First-principles data

- amorphous Ga-Zn oxide (Ga:Zn = 2:1), O atom (bonded to 2 Ga and 1 Zn; 2.77 Å from the defect) (the higher in coupling of 2 such) at interstitial H (charge -1; as H on metal; nearest metals Ga at 1.6 Å, Ga at 2.7 Å, Zn at 3.0 Å, Zn at 3.0 Å and Ga at 3.1 Å): HSE06 on r2SCAN geometries (remark: such values missed their lab check; a learned potential made the glass; usually not the lowest form at this charge) ¹⁷O C_Q 5.87 MHz
- Al₃Ni (space group Pnma), randomly located aluminum vacancy defects (V_Al), 6.2 per 100 lattice sites, or 8% of the Al sites: DFT-PBEsol (remark: the lattice partly rebuilt itself on relaxing; a cell changed shape, which a film might not allow; not fully relaxed) g(E_F), electronic density of states per atom at the Fermi level 0.31 states/(eV atom)
- reaction Ir(C2H4)2(acac)* → Ir(C2H4)2* + acac* on Ir(211) precovered with 4.4 Al per nm², 1.82 nm² cell, acac: acetylacetonate: r2SCAN+rVV10//rev-vdW-DF2 (remark: the same calculation in rev-vdW-DF2 missed its lab check on clean surfaces' barriers; the barrier may be far too high, as the path may not begin at the reactant's lowest pose; no saddle was found on the path; the clean surface's value is doubtful) change in peak energy of the proposed reaction pathway from the clean surface, both referenced to the gas phase 0.06 eV
- zinc blende ZnO with Zr on 4.17% of the cation sites and compensating vacancies on 4.17% of the cation sites, stress-free, one quasi-random Zn44Zr2O48 cell: DFT (LDA) (remark: not checked against measurements) total energy relative to the wurtzite structure -2.9 meV per formula unit
- amorphous Ga-Zn oxide (Ga:Zn = 1:1), Zn atom (neighbours O at 1.88, 1.93, 2.01 and 2.25 Å; nearest metal Ga at 2.84 Å; 2.48 Å from the defect) at interstitial H (charge +1; as a hydroxyl; nearest metals Ga at 2.3 Å, Zn at 2.4 Å, Zn at 2.5 Å, Ga at 2.7 Å and Ga at 2.8 Å): HSE06 ΔSCF on r2SCAN geometries (remark: not checked against measurements; a learned potential made the glass; without the cell's charged background, about 0.2 eV higher per unit of positive charge) XPS chemical shift ΔE_b of the Zn 2p level relative to its mean in the defect-free film 0.72 eV
- insertion RhCl(CO)₂(g) + SiHCl(g) → Rh(SiHCl₂)(CO)₂(g): ωB97X-D3(BJ) (remark: an atom bridges the metal and another atom in the product) entropy of reaction at 298 K and 1 bar -172.5 J/(mol K), ΔZPE of reaction 9.8 kJ/mol
- near-interface Ge vacancy in Al₂O₃/Ge(001), 3.3 Å into the Ge from interface 1, the upper (001) face of Ge against Al2O3, at a site bonded to 4 Ge, Fermi level at the VBM of Ge, against Ge: hybrid DFT (HSE06) (remark: one site in one model; includes a wider rearrangement of the stack; its rebonding leaves an atom further out short of a bond; not converged with the cell's size; not checked against measurements) ΔE_f, charge state 0 1.83 eV
- atomic Co adsorbed on Al/Co-terminated CoAl(110) precovered with 4.4 AlCl per nm², 0.91 nm² cell: optB88-vdW//rev-vdW-DF2 (remark: the same calculation in rev-vdW-DF2 missed its lab check on clean surfaces) formation energy referenced to solid Co 0.50 eV
- reaction CCHCHCHCHC* → 2 CHCHC* on Si/Ti-terminated C54-TiSi2(131) (axes a < b < c): r2SCAN+rVV10//rev-vdW-DF2 (remark: the same calculation in rev-vdW-DF2 missed its lab check) intrinsic activation energy of the surface step, from the adsorbed reactant 1.18 eV
- the transition state of the gas-phase protolysis Ti(CH3)2Cp2 + HI → Ti(CH3)Cp2I + CH4, singlet path, step 2 of 2: ωB97X-D3(BJ) H–C distance (bond formed in the reaction) 1.11 Å, bond order (Mayer) of the H–C bond formed on going from reactants to products 0.83
- bare (111) surface of cubic bixbyite Y₂O₃, O atom (bonded to Mo, and to Y of the surface) of intact adsorbed MoO2Cl2, coverage 0.52 per nm²: HSE06 ΔSCF on r2SCAN+rVV10 geometries (remark: its lab check passed, but had no case like this; partly dissociated, with a bond stretched by over 18%; at best metastable, as a reacted form is lower; less sure, as electrons probably drifted into a level that the hole pulls down) O 1s BE (vs. E_vac of the adsorbate-free surface, one-point calibration to experiment) 535.97 eV, O 1s core-level shift with respect to the substrate line 2.22 eV
- amorphous InGaZnO₄ quenched at 3 K/ps, O atom (bonded to 2 In, 1 Ga and 1 Zn at 1.83 to 2.33 Å), defect-free, quenched sample 6: HSE06 on r2SCAN geometries (remark: such values missed their lab check; a learned potential made the glass) ¹⁷O C_Q -2.79 MHz
- diamond (C), Al_C-B_C complex, charge +1, spin 1/2, about Cs symmetry, nucleus: C with 3 C at 1.50 Å and 1 Al at 1.84 Å, with the most spin: r2SCAN on HSE06 geometries (remark: probably depends on the cell's size; in a test radical the isotropic part was over 25% off the all-electron value) A_iso(¹³C) 29.4 MHz, ¹³C anisotropic hyperfine parameter b (A∥ = a + 2b) 22.4 MHz
- ZrO₂ + 6.25 at.% In (cation basis), orthorhombic Pbca, antipolar, with 1.56% of O sites empty to balance the dopant charge, clamped to the polar phase's (111) plane at 0% biaxial strain, in its own lowest orientation, one quasi-random Zr30In2O63 cell: DFT (r2SCAN) (remark: not checked against measurements) shortest edge length of the pseudo-cubic unit cell 5.057 Å, b_pc (a_pc ≤ b_pc ≤ c_pc) 5.126 Å, max(a_pc, b_pc, c_pc) 5.271 Å
- polar orthorhombic (Pca21) ZrO2 with Al on 3.12% of the cation sites and Cl on 1.56% of the anion sites, stress-free, one quasi-random Zr31AlO63Cl cell, uniform polarization reversal with oxygen crossing the cation planes, through Pbcm: HSE06 on r2SCAN+rVV10 geometries calculated energy band gap (at the transition state) 5.34 eV
- a-In–Ga–Zn–O with cation ratio In:Ga:Zn = 10:1:1, In atom (with a share of the trapped electrons; neighbours O at 2.12, 2.12, 2.23 and 2.23 Å; nearest metal In at 2.88 Å; 3.61 Å from the defect) at an O vacancy (charge 0; the missing O was bonded to 3 In; nearest metals In at 2.1 Å, In at 2.2 Å, In at 2.8 Å, In at 3.6 Å and In at 3.6 Å): HSE06 on r2SCAN geometries (remark: such values missed their lab check, which had only other elements; a learned potential made the glass; it may ionize in a larger cell; includes a lasting rearrangement of the glass) ¹¹⁵In NQCC (C_Q) 253 MHz, η_Q 0.57